[DFT (r2SCAN)] α-Si3N4 [P31c], interstitial Mn (remark: a lower state may be missing): Mn site-projected magnetic moment inside the PAW augmentation sphere, defect charge 0 = 3.05 μ_B, Mn site-projected magnetic moment inside the PAW augmentation sphere, defect charge -4 = 1.25 μ_B